With HSEsol, we obtain for trigonal Ca7BeTi8Te8O48 in P312, trigonal a calculated E_gap of 4.3 eV.
Calculations on rhombohedral Li2Cu3Ge in R-3m, rhombohedral with r2SCAN+rVV10 (remark: 43% if the elements aren't told apart) yield a percentage of total facet area from the dominant form in the equilibrium morphology of 28 %.
Calculations on tetragonal AgAl3As2Te2 in P-4m2, tetragonal with a fit to the RPA's screening (on r2SCAN's bands) yield a screening parameter μ of 1.17 Å⁻¹.
Calculations on orthorhombic AgZnInSe3 in C2221, orthorhombic with a search for surface states (r2SCAN) (remark: may differ on a face or cut of like energy) yield a calculated combined extension of occupied and unoccupied surface states into the gap of 0.00 eV, a calculated extension of filled surface states into the gap from the valence band edge of 0.00 eV and a calculated extension of empty surface states into the gap from the conduction band edge of 0.00 eV.
With r2SCAN meta-GGA, we obtain for the (31-1) surface plane of monoclinic Fe2Ge3O8 in C2/m, monoclinic a γ_surf of 0.9 J/m².
With r2SCAN meta-GGA, we obtain for Cs2AlHF4 in Pnma a shear modulus of 18 GPa and a Young's modulus (Y) of 45 GPa.
Calculations on orthorhombic ErPdGa2 in Cmcm, orthorhombic with r2SCAN meta-GGA yield a ρ_calc of 9.57 g cm⁻³, an energy relative to competing phases of -35 meV per atom and a total density of states (TDOS) at EF of 0.36 per eV per atom.
With HSE06 hybrid DFT, we obtain for trigonal RbGeIO6 in P312, trigonal a net magnetization of 0.0 μB/atom.
Calculations on rhombohedral CaSn(BO3)2 in R-3, rhombohedral (face: (1 0 4)) with a search for surface states (r2SCAN) yield a calculated combined extension of occupied and unoccupied surface states into the gap of 1.35 eV, a calculated extension of filled surface states into the gap from the valence band edge of 0.80 eV and a calculated extension of empty surface states into the gap from the conduction band edge of 0.55 eV.
Calculations on a neutral Cu monovacancy (V_{Cu}) in monoclinic Cu2HgSiTeS3 in Cm, monoclinic with r2SCAN meta-GGA yield a total magnetic moment change ΔM upon vacancy formation of 0.00 μ_B.
Calculations on rhombohedral CuFeO3 in R-3, rhombohedral with r2SCAN+U+rVV10 yield a bulk modulus K of 214 GPa.
With band alignment in G0W0 (on r2SCAN's bands), we obtain for the (101) surface of Er2ZnS4 in Pnma (remark: about 1.1 eV more on a face of like energy; 4f levels left out) an IP (G0W0) of 6.94 eV, an E_vac − E_CBM (G_0W_0) of 2.92 eV and a hole driving force for water oxidation (G0W0, pH 7) of 1.68 eV.